DFT results

L12 SnNi3 in Pm-3m, substitutional Fe impurity at the Ni site, 1 of 24 replaced by PBEsol -> energy of substitution 0.69 eV
Rh3Ir3Mo2 in P-6m2, substitutional Fe impurity at the Ir site, 1 of 9 replaced by PBEsol -> energy of substitution 0.42 eV
GaSc3O in P63/mmc, substitutional Sn impurity at the Ga site, 1 of 6 replaced by LDA (remark: doubtful: it includes the strain energy of another functional's geometry) -> energy of substitution -0.36 eV
BiRh2La5 in Fmmm, substitutional Sb impurity at the Bi site, 1 of 4 replaced by PBEsol -> energy of substitution -0.46 eV
Ti2SiSb3 in P-4m2, substitutional Bi impurity at the Sb site (9-fold site), 1 of 12 replaced by r2SCAN+rVV10 (remark: doubtful: it includes the strain energy of another functional's geometry) -> energy of substitution 0.49 eV
Ga2Ru3La5 in I213, substitutional Sn impurity at the Ga site, 1 of 8 replaced by SevenNet-0 (machine-learned potential) -> energy of substitution -0.22 eV
AlNbZrC in P63mc, substitutional Ga impurity at the Al site, 1 of 8 replaced by PET-OMAD-S (machine-learned potential) -> energy of substitution -0.21 eV
Heusler SnCo2Hf, substitutional Pd impurity at the Co site, 1 of 16 replaced by MACE-MPA-0 (machine-learned potential) -> energy of substitution -0.19 eV
Hf2Si in I4/mcm, Pb substituting for Si, 1 in 8 by r2SCAN -> energy of substitution 2.64 eV
MoK2O2S2 in C2/c, substitutional Sb impurity at the S site, 1 of 8 replaced by r2SCAN+rVV10 -> energy of substitution 3.33 eV
FeCo2Ga in Fm-3m, Rh substituting for Fe, 1 in 8 by MACE-MPA-0 (machine-learned potential) -> energy of substitution 0.90 eV
AlCo2Ta in Fm-3m, substitutional As impurity at the Co site, 1 of 16 replaced by r2SCAN -> energy of substitution 2.47 eV
V4CaO10 in Pm, substitutional Hf impurity at the vanadium site (site 2 of 4), 1 of 8 replaced by r2SCAN (remark: doubtful) -> energy of substitution -1.95 eV
Pd5CrTe in P4/mmm, substitutional I impurity at the Te site, 1 of 4 replaced by r2SCAN+rVV10 (remark: not the ground state; doubtful: it includes the strain energy of another functional's geometry) -> energy of substitution 1.27 eV
Bi2CaLi2Na2 in R-3m, substitutional Sn impurity at the Bi site, 1 of 8 replaced by PBEsol -> energy of substitution 0.99 eV
GaNi4Sc2Ge3 in P-4m2, substitutional Zn impurity at the Ga site, 1 of 4 replaced by PBEsol -> energy of substitution 0.50 eV
Al2IrLa in R3m, substitutional In impurity at the Al site (site 2 of 2), 1 of 16 replaced by PBEsol -> energy of substitution 0.45 eV
GaY2Te in R-3m, substitutional Sc impurity at the Y site, 1 of 14 replaced by r2SCAN+SOC (remark: doubtful: it includes the strain energy of another functional's geometry) -> energy of substitution 0.49 eV
LaMn2SiN in Cmcm, Fe substituting for Mn, 1 in 12 by MACE-MPA-0 (machine-learned potential) (remark: not the ground state) -> energy of substitution 0.13 eV
ScAlN2 in R3m, S substituting for N (next to 4 Sc), 1 in 16 by PBEsol -> energy of substitution 1.64 eV
FeSc2Si2 in C2/m, substitutional Al impurity at the Si site (3-fold site), 1 of 12 replaced by r2SCAN+SOC -> energy of substitution 1.21 eV
L12 Rh3Ti, substitutional Nb impurity at the Ti site, 1 of 8 replaced by PBEsol -> energy of substitution 0.28 eV
Ti3Ge in I4/mmm, Sn substituting for Ge, 1 in 9 by SevenNet-0 (machine-learned potential) -> energy of substitution 0.46 eV
chalcopyrite CuBSe2 in I-42d, substitutional Hg impurity at the B site, 1 of 8 replaced by HSE06 (remark: doubtful: it includes the strain energy of another functional's geometry) -> energy of substitution 1.32 eV